{"compound": "Pu2Br2Cl3", "space_group": "C2/m", "method": "r²SCAN+rVV10", "average volume per atom [Å^3/atom]": 25.4}